Simulation summary

Q: What does r2SCAN ΔSCF give for a Ga atom (with a share of the trapped electrons; neighbours O at 1.84, 1.90 and 1.94 Å; nearest metal Ga at 2.42 Å; 1.64 Å from the defect) at an O vacancy (charge 0; the missing O was bonded to 3 Ga; nearest metals Ga at 1.5 Å, Ga at 1.6 Å, Ga at 2.3 Å, In at 3.5 Å and Ga at 3.7 Å) in amorphous In-Ga oxide (In:Ga = 1:5) (remark: not checked against measurements; a learned potential made the glass)?
A: The core-level Ga 2p binding-energy shift (relative to its element's mean in the defect-free film) is -0.29 eV.

Q: What does r2SCAN ΔSCF give for a Ga atom (neighbours O at 1.82, 1.83, 1.85 and 1.93 Å; nearest metal In at 3.03 Å; 2.91 Å from the defect) at interstitial H (charge +1; as a hydroxyl; nearest metals Ga at 2.4 Å, Ga at 2.5 Å, Ga at 2.9 Å, Ga at 2.9 Å and In at 3.4 Å) in In-Ga-Zn oxide (amorphous, 2:3:1 metal atomic ratio) (remark: not checked against measurements; a learned potential made the glass; without the cell's charged background, about 0.2 eV higher per unit of positive charge)?
A: The core-level Ga 2p binding-energy shift (relative to its element's mean in the defect-free film) is 0.14 eV.